Crystal, Symmetry, Case, Theory, Remark, Result
amorphous gallium zinc oxide with an atomic Ga:Zn ratio of 1:1, -, nearest metal to an H on metal at an O vacancy holding one H (charge +1), HSE06 ΔSCF on r2SCAN geometries, "not checked against measurements; a learned potential made the glass; without the cell's charged background, about 0.2 eV higher per unit of positive charge", "mean Ga 2p core-level binding-energy shift over 14 Ga sites (relative to the Ga mean in the defect-free film) 0.25 eV; min. ΔBE(Ga 2p) (14 Ga sites, vs. mean Ga BE of the defect-free film) -0.22 eV; E_b(Ga 2p, highest of 14 Ga sites) − E_b(Ga 2p, defect-free film mean) 0.58 eV"
a Ga vacancy with added H near the interface of Al2SiO5 on GaN(0001), -, "3.5 Å into the GaN from interface 1, the Ga face, (0001), of GaN against Al2SiO5", TASK, one site in one model; the defect moves or rebonds away from this site; includes a wider rearrangement of the stack; an unsure charge correction; the same calculation in HSE06 missed its lab check, (+4/+3) charge transition level above the VBM of GaN 0.19 eV; (+3/+2) charge transition level above the VBM of GaN 1.19 eV; (+3/-1) charge transition level above the VBM of GaN 0.99 eV
bare beta-Ga₂O₃(010), -, "reaction Ga* + Htfac(g) → Ga(tfac)* + H* (on O) (tfac = trifluoroacetylacetonate) at a top Ga atom (originally bonded to 3 O), 1.37 nm² surface cell", ωB97M-V//r2SCAN+rVV10, "not checked against measurements; a state may be metastable; the surface is metastable, as it has a lower form", reaction energy ΔE for taking up the ligand -3.76 eV
"wurtzite CdS (P63mc) with an I-for-S substitution level of 2.78%, 5.5×10²⁰ per cm³", -, "periodic dopant array, charge state q = 0, cell fixed to the undoped r2SCAN+rVV10 lattice, no SOC", LAK on r2SCAN geometries, the same calculation in HSE06 missed its lab check, "optical effective mass along the c axis (undoped host, rigid bands, same electron concentration) 0.364 m0; in-plane (⊥ c) electron optical mass for the rigid-band host at equal carrier concentration 0.393 m0"
alpha-quartz SiO2, P3221, "S on O's site next to interstitial O, in its lowest form at each charge", DD-r2SCAN, not checked against measurements, "lowest principal elastic dipole moment at charge 0 (positive sign: defect expands the lattice) 2.4 eV; second-largest principal component of the elastic dipole tensor for charge state 0 (positive if the defect expands the lattice) 5.0 eV; highest principal component of the elastic dipole tensor, P_max (charge state 0, positive for expansion of the host) 20.5 eV"
rhombohedral Bi2Te3, R-3m, Y on Bi's site, DD-RSH-CAM, this method missed its lab check, single stable charge state of the dopant 0.00 e
amorphous indium gallium oxide with an atomic In:Ga ratio of 1:2, -, "In atom (bonded to 6 O; to 5 O without the defect; 2.52 Å from the defect) at interstitial H (charge -1; as a hydroxyl; nearest metals In at 2.5 Å, In at 2.5 Å, Ga at 2.5 Å, Ga at 2.6 Å and In at 2.6 Å)", LAK on r2SCAN geometries, "such values missed their lab check, which had only other elements; a learned potential made the glass; metals trap two of the electrons, and in HSE06 such forms are almost never as stable as charge +1; the sign means little, as η is near 1", C_Q(¹¹⁵In) 174 MHz
2H-WSe2 (P63/mmc) with F on 6.25% of the Se sites (2.0×10²¹ cm⁻³), -, "bulk layered crystal, periodic array of neutral dopants, at the undoped r2SCAN+rVV10 lattice, site symmetry m, no spin-orbit coupling", HSE06 on r2SCAN+rVV10 geometries, "not checked against measurements; another form is close in energy, and other methods may prefer it", F character at the bottom of the conduction band 1.9 %; spin splitting at the bottom of the conduction band (E_minority − E_majority) -0.008 eV
bare Ni(111) substrate, -, "ordered monolayer of the phosphonic acid C11H23O3P (R-PO(OH)2 → RPO3H* + ½ H2, R = undec-10-enyl), 3.21 × 10¹⁴ molecules/cm², 1 per cell", rev-vdW-DF2, -, number of gauche defects in the chains 0 per cell; average number of bonds formed with the substrate 2 per molecule; mean d(O_mol–Ni_surf) 1.96 Å
"layered hexagonal ZnO, held flat, with Y substituted on 4.17% of cation sites and 2.08% of cation sites left vacant for charge compensation", -, "zero stress, one Zn₄₅Y₂O₄₈ special quasirandom structure (SQS)", DFT (LDA), not checked against measurements, total energy relative to the wurtzite structure 124.9 meV per formula unit
Si dangling bond back-bonded to three C atoms near the SiO₂/4H-SiC(11-20) interface, -, "0.8 Å into the 4H-SiC from interface 1, total charge 0, reaction: Si-H + H2O → Si-OH + H2", RPBE + transition-state theory with a kT/h prefactor, "one path at one site in one model; more than one step, with one saddle converged; the products have a lower arrangement; not checked against measurements", "log10 of the reverse-reaction rate per second with zero-point vibrational energy correction, 125 °C 10.2; log10 of the reverse-reaction rate per second with zero-point vibrational energy correction, 400 °C 11.5"
the reaction Ir(acac)(CO)2* + O* → Ir(CH3C(O)CHC(CH2)O)(CO)2* + OH* on Ir(100), -, acac: acetylacetonate, harmonic transition-state theory on rev-vdW-DF2, this method missed its lab check on barriers; no saddle was found on the path, "lg(k_f/s⁻¹) at 200 °C, site-normalised, unit coverages 5.2; lg(k_f/s⁻¹) at 300 °C, site-normalised, unit coverages 6.4; lg(k_f/s⁻¹) at 400 °C, site-normalised, unit coverages 7.4; 300 °C reverse rate constant per site at unit coverages, log10(k/s⁻¹) -0.8"